First-principles data

formula  system  theory  remark  Si-O distance at the transition state (a bond that the reaction forms) [Å]  O-H distance at the transition state (a bond that the reaction forms, shorter of two) [Å]  O-H distance at the transition state (a bond that the reaction forms, longer of two) [Å]  O-H distance at the transition state (a bond that the reaction breaks, shorter of two) [Å]  O-H distance at the transition state (a bond that the reaction breaks, longer of two) [Å]  silicon–oxygen separation in the transition state for the bond that breaks [angstrom]
amorphous SiO2 surface with a coverage of 4.1 OH/nm²  etch step (*O)2Si(OH)2 + H2O(g) → (*O)Si(OH)3 + *OH (H2O breaking the Si-O back bond, with a neighbouring group of the surface as the proton's relay; once the site has reacted with 1 H2O), scission of the 1.63 Å bond at the Si with starting Si-O bonds of 1.61, 1.63, 1.63 and 1.63 Å, in-plane cell area 1.45 nm²  r2SCAN+rVV10  one patch of a glass that a learned potential made; one site of one small amorphous model; the surface is metastable, as it has a lower form  1.77  1.10  1.16  1.32  1.32  1.85